1. porous OSG low-k dielectric (SiCOH) with Si:CH3 = 3:2 (represented by Si27C18O45H54), reaction Si-CH3 + H2O → Si-OH + CH4 of one molecule with one Si-CH3 bond, at one 1.84 Å bond picked for a low product, with the attacked Si bonded to 3 O and 1 C, and the leaving C to 3 H and 1 Si at angles of 110°, 111° and 111° to the bond, with the molecule beside it, before it reacts: r2SCAN+rVV10 (remark: the glass is a bond-switching model) distance of the departing carbon atom from the attacked silicon atom 1.84 Å, interatomic distance from the attacked Si center to the O of the reacting molecule 3.30 Å, distance of the transferred hydrogen atom from the molecule's oxygen atom 0.97 Å, separation between the departing carbon and the hydrogen being transferred 3.40 Å